Calculated properties

crystal, space group, method, average frequency ω_avg of the polar lattice vibrations [cm⁻¹]
trirutile-type NiTa2O6, -, derived from displacements and Berry phases for the dielectric response (r²SCAN+U), 256
SrLaGd2Cu2TaO10, P-1, derived from displacements and Berry phases for the dielectric response (r²SCAN+U), 43
FeV3O8 (iron vanadium oxide), Amm2, derived from displacements and Berry phases for the dielectric response (r²SCAN+U), 270
TiV2O6, Pnnm, derived from displacements and Berry phases for the dielectric response (r²SCAN+U), 27
CaVO3 (calcium vanadium oxide), P21/c, derived from displacements and Berry phases for the dielectric response (r²SCAN+U), 186
Gd2Hf4O11 (gadolinium hafnium oxide), Cm, derived from displacements and Berry phases for the dielectric response (r²SCAN), 249
BaSr3Mn4O12 (barium strontium manganese oxide), Im-3m, derived from displacements and Berry phases for the dielectric response (r²SCAN+U), 138
MgMnS2 (magnesium manganese sulfide), Pmn21, derived from displacements and Berry phases for the dielectric response (r²SCAN+rVV10), 281
MnV5O12 (manganese vanadium oxide), P1, derived from displacements and Berry phases for the dielectric response (r²SCAN+U), 93
CdVO3 (cadmium vanadium oxide), P-1, derived from displacements and Berry phases for the dielectric response (r²SCAN+U), 220
SrRu2O6 (strontium ruthenium oxide), P-31m, derived from displacements and Berry phases for the dielectric response (r²SCAN), 220